Computed values

When Ti migration by the interstitial mechanism in VN (space group P-6m2) is calculated with r²SCAN (remark: not checked against measurements; a lower path may be missing), the Em in the (001) plane is 1.04 eV, the solution energy at the highest saddle point, relative to bulk Ti is 9.94 eV and the interstitial migration energy Em along a path that never takes a substitutional site is 1.51 eV. We ran PBEsol on diffusion of the pair of substitutional Al and a vacancy on Si sites along the (211) twin boundary in C11b MoSi2 (remark: not checked against measurements) and found that its energy barrier to migration along [1-20] is 1.61 eV, its energy barrier to migration along [21-5] is 1.61 eV and its migration barrier along the easiest direction, referenced to bulk is 0.99 eV. When diffusion of the substitutional Ti–Ni-vacancy pair along the Σ3 (111)[1-10] STGB of CsCl-type NiAl is calculated with r²SCAN (remark: not checked against measurements; the defect's lowest form includes an antisite, and might come apart; a path might leave an antisite behind; a lower path may exist), the energy barrier to migration along [1-10] is 2.57 eV, the energy barrier to migration along [11-2] is 2.57 eV, the migration barrier along the easiest direction, referenced to bulk is -0.30 eV and the migration barrier in the easiest direction minus the bulk's, plus the segregation energy is -1.56 eV. We ran RPBE on r2SCAN geometries on Os hopping between interstitial positions in tungsten disilicide (WSi2) (space group I4/mmm) (remark: not checked against measurements) and found that its Em in the (001) plane is 2.67 eV and its migration energy for three-dimensional diffusion is 2.94 eV.